First-principles data

Formula  System  Method  Remark  Result
gaseous PH(NMe2)  name: (dimethylamido)hydridophosphorus  ωB97M-V//ωB97X-D3(BJ)  -  P 3p share of the extra electron's orbital in the relaxed anion 95 %; root-mean-square radius of the extra electron's orbital in the relaxed anion 1.8 Å
gaseous PEt2  name: diethylphosphorus  ωB97M-V//ωB97X-D3(BJ)  -  P 3p share of the extra electron's orbital in the relaxed anion 89 %; H 1s share of the extra electron's orbital in the relaxed anion 4 %; root-mean-square radius of the extra electron's orbital in the relaxed anion 1.9 Å
gaseous PPhCl2  name: dichloro(phenyl)phosphine  ωB97M-V//ωB97X-D3(BJ)  -  P 3p share of the extra electron's orbital in the relaxed anion 71 %; Cl 3p share of the extra electron's orbital in the relaxed anion 18 %; C 2p share of the extra electron's orbital in the relaxed anion 9 %; root-mean-square radius of the extra electron's orbital in the relaxed anion 2.0 Å
gaseous IrH(PF3)3  name: hydridotris(trifluorophosphine)iridium  ωB97M-V//ωB97X-D3(BJ)  -  P 3p share of the extra electron's orbital in the relaxed anion 32 %; Ir 5d share of the extra electron's orbital in the relaxed anion 22 %; H 1s share of the extra electron's orbital in the relaxed anion 20 %; F 2p share of the extra electron's orbital in the relaxed anion 6 %; Ir 6s share of the extra electron's orbital in the relaxed anion 5 %; share of the extra electron's orbital in the relaxed anion that lies outside the free atoms' occupied shells 12 %
gaseous Ni(CO)3(PF3)  name: tricarbonyl(trifluorophosphine)nickel  ωB97M-V//ωB97X-D3(BJ)  -  P 3p share of the extra electron's orbital in the relaxed anion 55 %; F 2p share of the extra electron's orbital in the relaxed anion 18 %; C 2p share of the extra electron's orbital in the relaxed anion 8 %; O 2p share of the extra electron's orbital in the relaxed anion 5 %; share of the extra electron's orbital in the relaxed anion that lies outside the free atoms' occupied shells 6 %; root-mean-square radius of the extra electron's orbital in the relaxed anion 2.0 Å
gaseous PH(iPr)  name: hydrido(isopropyl)phosphorus  ωB97M-V//ωB97X-D3(BJ)  -  P 3p share of the extra electron's orbital in the relaxed anion 93 %; root-mean-square radius of the extra electron's orbital in the relaxed anion 1.8 Å
gaseous Pd(PF3)3  name: tris(trifluorophosphine)palladium  ωB97M-V//ωB97X-D3(BJ)  -  P 3p share of the extra electron's orbital in the relaxed anion 62 %; F 2p share of the extra electron's orbital in the relaxed anion 10 %; share of the extra electron's orbital in the relaxed anion that lies outside the free atoms' occupied shells 24 %; root-mean-square radius of the extra electron's orbital in the relaxed anion 2.4 Å
gaseous P(CF3)2  name: bis(trifluoromethyl)phosphorus  ωB97M-V//ωB97X-D3(BJ)  -  P 3p share of the extra electron's orbital in the relaxed anion 86 %; F 2p share of the extra electron's orbital in the relaxed anion 6 %; C 2p share of the extra electron's orbital in the relaxed anion 6 %; root-mean-square radius of the extra electron's orbital in the relaxed anion 1.6 Å
gaseous IrH(PF3)4  name: hydridotetrakis(trifluorophosphine)iridium  ωB97M-V//ωB97X-D3(BJ)  -  P 3p share of the extra electron's orbital in the relaxed anion 51 %; F 2p share of the extra electron's orbital in the relaxed anion 23 %; P 3s share of the extra electron's orbital in the relaxed anion 10 %; Ir 5d share of the extra electron's orbital in the relaxed anion 5 %; H 1s share of the extra electron's orbital in the relaxed anion 5 %; share of the extra electron's orbital in the relaxed anion that lies outside the free atoms' occupied shells 5 %
gaseous PO(OH)  name: hydroxooxophosphorus  ωB97M-V//ωB97X-D3(BJ)  -  P 3p share of the extra electron's orbital in the relaxed anion 67 %; O 2p share of the extra electron's orbital in the relaxed anion 26 %; share of the extra electron's orbital in the relaxed anion that lies outside the free atoms' occupied shells 7 %; root-mean-square radius of the extra electron's orbital in the relaxed anion 1.8 Å
gaseous PHF2  name: difluorophosphine  ωB97M-V//ωB97X-D3(BJ)  the ion is at best metastable  P 3p share of the extra electron's orbital in the relaxed anion 83 %; F 2p share of the extra electron's orbital in the relaxed anion 16 %; root-mean-square radius of the extra electron's orbital in the relaxed anion 1.6 Å
gaseous PCl2(NEtMe)  name: dichloro(ethylmethylamino)phosphine  ωB97M-V//ωB97X-D3(BJ)  -  P 3p share of the extra electron's orbital in the relaxed anion 68 %; Cl 3p share of the extra electron's orbital in the relaxed anion 17 %; N 2p share of the extra electron's orbital in the relaxed anion 9 %; root-mean-square radius of the extra electron's orbital in the relaxed anion 1.9 Å
gaseous PCl2(NCO)  name: dichloro(isocyanato)phosphine  ωB97M-V//ωB97X-D3(BJ)  -  P 3p share of the extra electron's orbital in the relaxed anion 69 %; Cl 3p share of the extra electron's orbital in the relaxed anion 16 %; C 2p share of the extra electron's orbital in the relaxed anion 5 %; O 2p share of the extra electron's orbital in the relaxed anion 5 %; root-mean-square radius of the extra electron's orbital in the relaxed anion 1.9 Å